Simulation summary

erbium-doped AlN, hexagonal BN-like polymorph with planarity enforced, 33.3% cation-site doping, relaxed lattice parameters and positions (zero stress), one Al$_{32}$Er$_{16}$N$_{48}$ SQS, no configurational averaging by DFT (r2SCAN) (remark: not checked against measurements) -> relative energy with respect to the wurtzite phase 209.7 meV per formula unit
Hg$_{3}$Tl in Pm$\bar{3}$m by RPBE -> a 5.107 Å; vs measured: a = 4.66 Å (L1_2)
cassiterite (SnO$_{2}$), Ti-on-Sn substitution (Ti$_{\mathrm{Sn}}$), direction-averaged value for charge-neutral defects by PBEsol (partly with r²SCAN force constants) + T-matrix and Boltzmann transport (remark: the same calculation in r2SCAN missed its lab check) -> defect concentration for a 10% reduction in lattice thermal conductivity at 300 K 9.6e+19 cm^-3
[WO$_{2}$(C$_{2}$O$_{4}$)(OH)$_{2}$]²⁻(aq), distorted octahedral, singlet, ligand bound by 2 carboxyl O; ligand, in any protonation state: oxalate by B3LYP-D4/C-PCM with no outer waters -> bond length r(O-H) at the H bearing the most positive charge 0.969 Å, zero-point energy correction 154.1 kJ/mol, number of atoms coordinated to W 6
intermediate in the aqueous oxidation of the Si-H bond of Si(OH)3-H by HO2⁻, 3 further explicit waters, etchant at 1 mol/L, multistep oxidation; at this point: adduct by ωB97M-V/SMD//B3LYP-D4 -> Si-H WBO (bond to leaving group) 0.78, IAO charge on the central Si atom 1.62 e, leaving H atom charge (IAO) -0.26 e
Mo in place of one Ni atom in the top plane of the Ni-terminated δ-Ni2Si(100) surface, axes b < a < c by r²SCAN+rVV10 on rescaled rev-vdW-DF2 geometries (remark: the same calculation in rev-vdW-DF2 missed its lab check on pure metals) -> seg. energy (ref. like site at depth 4.4 Å, negative favors this site) 0.53 eV
reaction [CrO$_{2}$(O$_{2}$)(OH)]⁻(aq) ⇌ [CrO$_{3}$(O$_{2}$)]²⁻(aq) + H⁺(aq), ligand, in any protonation state: peroxide by PBE0-D3(BJ)/SMD//B3LYP-D4 with 12 explicit outer waters (remark: the same calculation in ωB97M-V/SMD missed its lab check; the method's mean absolute error on like measurements is 2.2 log units) -> negative base-10 logarithm of the acid dissociation constant at 25 °C 8.9
Gd-substituted wurtzite AlN (33.3% cation-site substitution), (0001) growth plane, -2% biaxial strain, disorder represented by a single quasi-random Al$_{32}$Gd$_{16}$N$_{48}$ supercell by DFT (LDA) (remark: the same calculation in r2SCAN+rVV10 missed its lab check) -> in-plane optical dielectric constant (perpendicular to c) 5.95, ε$_{∞}$,∥ 5.97
gas-phase reaction Ru(PF3)5 → Ru(PF3)4 + PF3 by a collision-limit estimate on r²SCAN-D4//PBE0-D3(BJ) with Lindemann falloff (remark: not checked against measurements) -> lg(k$_{upper}$ / s⁻¹) at 300 °C, 100 Pa of N$_{2}$ 2.9
amorphous In-Ga-Zn oxide (In:Ga:Zn = 5:1:6), O atom (of a hydroxyl; neighbours Zn at 2.05 Å (which has 4 O), In at 2.37 Å (5 O), In at 2.41 Å (6 O); H at 0.970 Å; 0.97 Å from the defect) at interstitial H (charge -1; as a hydroxyl; nearest metals Zn at 2.4 Å, Zn at 2.5 Å, In at 2.6 Å, In at 2.6 Å and In at 3.1 Å) by HSE06 on r²SCAN geometries (remark: such values missed their lab check; a learned potential made the glass; it may ionize in a larger cell; metals trap two of the electrons, and in HSE06 such forms are almost never as stable as charge +1; includes a lasting rearrangement of the glass) -> ¹⁷O quadrupolar coupling constant C_Q -6.27 MHz, electric-field-gradient (EFG) asymmetry η 0.43
Si–N bond cleavage in Si(NHSiH$_{3}$)$_{2}$F-NHSiH$_{3}$ (silicon nitride cluster model) via acid hydrolysis with aqueous H$_{3}$O⁺, 3 additional explicit H₂O, etchant at 1 mol L⁻¹, associative reaction path by r²SCAN-D4/SMD//B3LYP-D4 (remark: this method missed its lab check; the change with temperature is unreliable; ωB97M-V's Si-N barriers are far below those from measured etch rates) -> base-10 logarithm of the per-bond Eyring rate in s⁻¹ at 80 °C and an etchant concentration of 1 mol L⁻¹ 4.2, base-10 logarithm of the per-bond Eyring rate in s⁻¹ at 160 °C and an etchant concentration of 1 mol L⁻¹ 4.2
bare TiN(100) slab, reaction MoO2Cl2 → MoO2Cl* + Cl* at a full inhibitor layer of ethanethiol (bound by EtSH → C2H5S* + ½ H2; 5.0 per nm²), less one molecule per cell,, in-plane cell area 1.78 nm² by r²SCAN+rVV10 (remark: not checked against measurements; from a constrained structure, not a true saddle; the inhibitors move aside, over an unknown barrier) -> E$_{TS}$ relative to the separated reactants -2.35 eV, change in transition-state energy due to the inhibitor (inhibited − uninhibited, most favorable site on each) 1.60 eV